ZnSnP2 (P-4m2), at 4 GPa
functional: PET-OMat-S (machine-learned potential)
average volume per atom: 22 A^3/atom

Ta₄Nb₄Ni₃Pd (I4mm, no. 107)
functional: MACE-MPA-0 (machine-learned potential)
average volume per atom: 16 A^3/atom

K₄H₂ClBr (P2/m, no. 10), +1.5% biaxial strain in the (001) plane
functional: r2SCAN meta-GGA
average volume per atom: 29 A^3/atom

TiTa₂W (Immm, no. 71)
functional: PET-OMAD-S (machine-learned potential)
average volume per atom: 17 A^3/atom

InAlO₃ (P2₁/m, no. 11)
functional: DFT-LDA
average volume per atom: 12 A^3/atom

Lu₃Si₂N₃O₄ (I4̄m2, no. 119)
functional: MACE-MPA-0 (machine-learned potential)
average volume per atom: 10 A^3/atom

ScInAl2N4 (P2/m)
functional: optB86b-vdW
average volume per atom: 10 A^3/atom

Ge₂Si (P6̄2m, no. 189)
functional: r2SCAN meta-GGA
average volume per atom: 18 A^3/atom